DFT results

HSE06 run on AlN, C on the Al site (CAl), charge +2, spin 1/2, about Cs symmetry finished: total net spin on aluminum atoms = 0.01 electrons, total net spin on carbon atoms = 0.00 electrons, total net spin on nitrogen atoms = 0.99 electrons
HSE06 run on α-Al2O3 [R-3c], F on O's site next to interstitial H, charge -1, spin 1/2, about C1 symmetry (remark: this charge is never the stable one) finished: total net spin on aluminum atoms = 0.52 electrons, total net spin on fluorine atoms = 0.07 electrons, total net spin on hydrogen atoms = 0.14 electrons, total net spin on oxygen atoms = 0.27 electrons